| compound | space group | case | functional | remark | VBM depth below vacuum [eV] | experiment |
|---|---|---|---|---|---|---|
| SiGe3H | - | sheet, Br substitution at the outermost H sites | GGA-PBEsol | - | 5.31 | - |
| NbMoReS6 | - | neutral S vacancy (next to 2 Nb and 1 Re) in a sheet, 27-atom cell | r²SCAN | doubtful | 5.78 | - |
| NbNO | I41md, tetragonal | (100) facet, thickness t = 3.9 Å | GGA-PBEsol | - | 6.84 | - |
| PtS2 | - | sheet, biaxially strained in-plane by +2% | GGA-PBEsol | - | 6.29 | - |
| ordered Al0.5Ga0.5As | Cm, monoclinic | (010) facet, thickness t = 17.9 Å | r²SCAN | - | 5.37 | - |
| ordered PbS0.5Se0.5 | Pmn21, orthorhombic | (100) facet, thickness t = 4.3 Å | DFT-LDA | - | 5.04 | - |
| chalcopyrite BeSiN2 | - | (110) facet, thickness t = 7.2 Å | GGA-PBE | - | 6.04 | - |
| Sn2Si3CGe4 | Cm, monoclinic | (010) facet, thickness t = 3.9 Å | PW91 | - | 4.85 | - |
| InSbSeTe2 | R3m, rhombohedral | sheet, 2-layer | revPBE+D3(BJ) | - | 5.13 | - |
| MgCdSSe | P3m1, trigonal | (11-20) facet, thickness t = 10.4 Å | GGA-PBEsol | - | 5.96 | - |
| wurtzite ZnSe | P63mc, hexagonal | (10-10) facet, thickness t = 7.0 Å | GGA-PBE | - | 5.72 | ZnSe (F-43m): ionisation energy 6.7 eV (sum of band gap and electron affinity) |
| WSSe | R3m, rhombohedral | sheet, 1 layer thick | PBE+D3(BJ) | doubtful | 5.73 | - |